First-principles data

1. zinc-blende gallium arsenide, P(Ga) defect, neutral charge state: HSE06 (partly with r²SCAN force constants) + T-matrix and Boltzmann transport (remark: the same calculation in r2SCAN missed its lab check; from a small supercell, whose images affect the defect strongly; the force constants are rough) lattice thermal conductivity κL (300 K, 1e17 defects/cm³) 45.7 W/(m K), lattice thermal conductivity κL (300 K, 1e18 defects/cm³) 42.4 W/(m K), κph (T = 300 K, n_def = 1 × 10¹⁹ cm⁻³) 31.7 W/(m K), lattice contribution to the thermal conductivity at 300 K with 1 × 10²⁰ defects per cm³ 16.3 W/(m K), phonon heat conductivity for 1 × 10²¹ defects per cubic centimeter at 300 K 4.94 W/(m K)
2. gaseous methyltrioxorhenium (ReO3Me), O atom (bonded to Re; one of 3 alike), molecule in vacuo: r²SCAN ΔSCF on r²SCAN+rVV10 geometries (remark: its lab check passed, but lacked some of these elements) vacuum-referenced O 1s core-level binding energy calibrated against one experimental peak 538.25 eV, EB(O 1s) − EB(O 1s of O bonded to 2 H in gas-phase H2O) -1.65 eV, initial-state contribution to the O 1s core-level shift relative to O bonded to 2 H in gas-phase H2O 1.28 eV, final-state term of ΔBE(O 1s) vs. gas-phase H2O (reference O bonded to 2 H) -2.93 eV
3. gas-phase reaction [Re(CO)5]2 → 2 Re(CO)5: a collision-limit estimate on PBE0-D3(BJ) (remark: not checked against measurements; the dimer is a loose pair) log₁₀ of the upper-bound high-pressure-limit rate coefficient in s⁻¹ at 200 °C -5.5, log₁₀ of the upper-bound high-pressure-limit rate coefficient in s⁻¹ at 300 °C -0.9, log₁₀ of the upper-bound high-pressure-limit rate coefficient in s⁻¹ at 400 °C 2.4
4. OSG (SiCOH) with two methyl groups per three Si atoms (modeled as Si27C18O45H54), reaction Si-O + H2O → Si-OH + H-O of one molecule with one Si-O bond, single typical site: bond length 1.62 Å, Si under attack with 3 O and 1 C neighbors, departing O with 2 Si neighbors and a bond angle of 150°: transition-state theory on r²SCAN+rVV10 (remark: not checked against measurements; the glass is a bond-switching model; may be several orders of magnitude too high; rough, as the saddle's unstable mode wasn't resolved; no tunnelling or back reaction) log10 of the first-order rate constant in s⁻¹ at 25 °C for a molecule adjacent to the bond -17.5, log₁₀ k_eff (effective rate per bond in s⁻¹, equilibrium with 1 bar gas, 25 °C) -20.2
5. gaseous MnCl(CO)2, name: dicarbonylchloromanganese: B2GP-PLYP-D3(BJ)//ωB97X-D3(BJ) (remark: not checked against measurements; spin-contaminated) vertical ionization potential 7.21 eV, adiabatic ionization energy (AIE) 6.68 eV, EA (vertical) 0.92 eV
6. the gas-phase insertion SiH2I2 + SiH2 → SiH3SiHI2: PW6B95-D3(BJ)//ωB97X-D3(BJ) ΔH_rxn at 298 K -242.7 kJ/mol
7. V_O near the SiO2/GaN interface on the polar faces of GaN, SiO2/GaN interface #1 (Ga-polar, (0001)), 0.7 Å on the amorphous SiO2 side, bonded to 2Ga+1Si: r2SCAN meta-GGA (remark: one site in one model; one charge is only metastable; the same calculation in HSE06 missed its lab check) thermodynamic charge-state transition energy (0/-1) from the valence band top of GaN 2.66 eV
8. the reaction CH3NH2* → CH2NH2* + H* on W(110): optB88-vdW//rev-vdW-DF2 (remark: the same calculation in rev-vdW-DF2 missed its lab check) reaction barrier measured from the adsorbed reactant 0.79 eV, ETS − E(gas-phase reactant) -0.61 eV